DFT results

With HSE06, we obtain for thallium uranium chloride (Tl2UCl6) [P2_1/c] a highest U on-site moment magnitude within atom-centered spheres of 1.87 Bohr magnetons.